First-principles data

According to RPBE molecular dynamics, one impact of a neutral 50 eV Ar atom on restructured model of amorphous Si$_3$N$_4$ containing NH$_2$ and NH (polar angle 55° from the surface normal, flight line 1.34 Å from H 2.4 Å down from the top and 1.36 Å from N 3.0 Å down from the top, slab temperature 0 K) (remark: not checked against measurements; one trajectory, not a mean; a learned potential made the glass) has a final kinetic energy of the scattered Ar atom of 13.54 eV and an E$_f$/E$_i$ of the scattered Ar of 27.1 %.